delta′-Ti2N (I41/amd) (+1.5% biaxial strain in the (001) plane, other dimensions held) was studied in GFN1-xTB (tight binding), where its strain energy equals 7.937 meV per atom and its mean in-plane stress (negative in compression) equals 6.054 GPa. Within EAM (force field), tetragonal WPt (#123) (ε_[110] = -1.5%, uniaxial) is found to have a strain energy of -0.167 meV per atom and a uniaxial stress (tension positive) of 0.229 GPa. InGaZnO4 (R3m) (+1.5% uniaxial strain along [1-100]) was studied in PET-OMat-S (machine-learned potential), where its strain energy equals 1.251 meV per atom and its uniaxial stress (tension positive) equals 2.217 GPa. Within PBEsol, rhombohedral ordered Ge0.2Si0.8 (#160) (+2% (10-10) biaxial strain) is found to have a strain energy of 9.522 meV per atom and a mean in-plane stress (negative in compression) of 3.671 GPa.